Simulation summary

Au (space group Fm-3m, no. 225), freestanding (111) thin film (t = 0.71 nm), 3 atomic layers, with 6.8 F atoms/nm² adsorbed in an ordered layer on the top face | r2SCAN | separation of atomic planes 1 and 2 from the top after relaxation: 2.341 Å | separation of atomic planes 2 and 3 from the top after relaxation: 2.397 Å